DFT results

crystal & system & method & remark & substitutional energy of Rh at the Si site (μ_Rh and μ_Si from the pure solids) [eV] \\
\hline
substitutional Rh replacing one Si atom at a depth of 5.4 Å beneath the Si-terminated C49-TiSi2(021) surface & axes a < c < b & rev-vdW-DF2 & this method missed its lab check on pure metals; the real surface would probably be partly covered by its own adatoms & 0.70 \\